{"formula": "alpha-Si3N4", "sg": "P31c", "case": "Ca on Si's site, on the 6c site with 4 N neighbours at a mean 1.74 Å, in the growth that favours it most, with chemical potentials relative to the elements of -2.39 eV for Ca and -1.6 eV for Si", "xc": "r2SCAN with HSE06 band edges", "remark": "not converged with the cell's size; not checked against measurements", "ΔEf(q = -2) with the Fermi energy at the VBM [eV]": 10.30}